Computed values

intermetallic MoIr₅RhGa (Pmmm) by vdW-DF-cx (remark: doubtful: it includes the strain energy of another functional's geometry) => excess enthalpy over a mechanical mixture of P4/mmm MoRh₆Ga and P4/mmm MoIr₆Ga -6.958 meV/atom